Computed values

Crystal	System	Theory	Remark	⟨ICOHP⟩ of F–Sn bonds, added F bound to 2 Sn [eV]	ICOBI bond index of the F–Sn bonds, averaged over added F with Sn coordination number 2
fluorinated (110) surface of rutile SnO2, with initial terminal and bridging F coverages of 4.7 and 4.7 nm⁻², respectively, after substituting 2 F for each of 1.6 O per nm²	1.29 nm² cell	r2SCAN+rVV10	a rebuilt layer, which a real surface needn't reach; from a provisional projection; sensitive to the slab's thickness	-3.52	0.33